First-principles data

C14H15BrN2O2 (C2) by r2SCAN+rVV10 → electron mass (along c) 8.1 m_e, electron mass (along b) 19 m_e
K3Tb2DySe6 (C2/m) by r2SCAN+rVV10 → electron mass (along a) 0.45 m_e, electron mass (along b) 0.45 m_e, electron mass (normal to the ab plane) 0.71 m_e
AlSnSbO6 (P-31c) by r²SCAN → electron mass (in the ab plane) 0.27 m_e, electron mass (along c) 0.28 m_e
BiCrO4 (P2_1/c) by r2SCAN+U+rVV10 → electron mass (at 2° from a) 4.3 m_e, electron mass (along b) 6.6 m_e, electron mass (at 2° from the normal to the ab plane) 13 m_e
LiTiMoO4 (Cmcm) by r2SCAN+U → electron mass (along b) 2.8 m_e, electron mass (along a) 3.0 m_e, electron mass (along c) 12 m_e
Cs3BiPa2O9 (P-3m1) by r²SCAN → electron mass (in the ab plane) 4.4 m_e, electron mass (along c) 11 m_e
GeSe2 (Ibam) by r2SCAN+rVV10 → electron mass (along b) 0.41 m_e, electron mass (along c) 0.52 m_e, electron mass (along a) 0.56 m_e
KLiCdS2 (C2/m) by r2SCAN+rVV10 → electron mass (along b) 0.23 m_e, electron mass (along [101]) 0.34 m_e, electron mass (at 21° from [10−1]) 0.40 m_e